Calculated properties

## MgScCu2 (Fm-3m)
OFR2 results
DOS near E_F (about ±0.2 eV): 0.642 states/eV per atom
avg. Fermi velocity v_F: 5.222 10⁵ m/s

## barium oxide (P6₃mc, hexagonal)
r²SCAN results
remark: doubtful: two programs disagree under PBEsol
total (electronic + ionic) dielectric constant: 17.0
experiment: BaO (Fm-3m): static permittivity = 32.8